DFT results

Formula  Space group  System  Method  Remark  Result  measured
cubic SiP$_{2}$  -  -  RPBE//rev-vdW-DF2  not checked against measurements  E$_{form}$ (from solid Si and black phosphorus) -0.12 eV per atom  -
the gas-phase dissociation AlBr2⁻ → AlBr⁻ + Br  -  -  ωB97M-V//ωB97X-D3(BJ)  not checked against measurements  fragmentation energy at 0 K 4.58 eV  -
low-density amorphous InGaZnO$_{4}$ (5.24 g/cm³)  -  O atom (bonded to 2 In and 1 Ga at 1.85 to 2.15 Å), quenched, defect-free, sample ID 5  r²SCAN with semicore states  such values missed their lab check; a learned potential made the glass  ¹⁷O NMR quadrupolar coupling parameter C_Q 3.39 MHz  -
ZrSi$_{2}$ (zirconium silicide)  Cmcm  (110) surface, outer planes as cut: Si/Si/Si/Zr at depths of 0.0/0.4/1.1/1.6 Å, axes: 3.7 × 14.8 × 3.7 Å  optB88-vdW//rev-vdW-DF2  not checked against measurements  vacuum work function 5.09 eV  ZrSi2 (Cmcm): work function 3.95 eV
methylated amorphous SiO2 (a model of SiOCH), with 2.8 Si-CH3 and 1.4 OH per nm²  -  reaction O-H* + Hf(MeCp)2Me(OMe) → O-Hf(MeCp)2(OMe)* + CH4 (Hf(MeCp)2Me(OMe) = methoxo(methyl)bis(methylcyclopentadienyl)hafnium), 1.45 nm² cell  ωB97M-V//r²SCAN+rVV10  not checked against measurements; one patch of a glass that a learned potential made; the slab may have a lower form  reaction energy with the products still adsorbed, referenced to the separated reactants -2.74 eV; E(separated products) − E(separated reactants) -2.54 eV; product desorption energy 0.20 eV  -
Mo in place of one Al atom 4.3 Å below the Al/Rh-terminated RhAl(110) surface  -  -  r²SCAN+rVV10 on rescaled rev-vdW-DF2 geometries  the same calculation in rev-vdW-DF2 missed its lab check on pure metals  ΔE$_{sub}$ (Mo from Mo(s), Al to Al(s)) 3.73 eV  -
cubic Y$_{2}$O$_{3}$  -  Si$_{\mathrm{i}}$ center  r²SCAN with HSE06 band edges  a lower state may be missing; an unsure finite-size correction; the host's gap may be too narrow  trap level E$_{t}$ − E$_{v}$ (+2/+4) 3.38 eV; trap depth E$_{c}$ − E$_{t}$ (+2/+4) 2.27 eV  -
elementary step SiH$_{2}$I$_{2}$* → SiH$_{2}$I* + I* on the Si termination of tetragonal MoSi$_{2}$(112) at 12.1 nm⁻² O precoverage  -  slab cell with a surface area of 1.24 nm²  r²SCAN+rVV10//rev-vdW-DF2  the same calculation in rev-vdW-DF2 missed its lab check on clean surfaces' barriers; the surface itself rearranges; the layer has a lower arrangement that the search missed; the barrier may be too high, as the path starts above the reactants' lowest state; the layer rearranges into a higher form than its reference, and a lower one may exist; may include a further rebuilding of the surface  E$_{a}$ from the adsorbed reactant 3.40 eV; transition-state energy relative to the separately adsorbed products 3.56 eV  -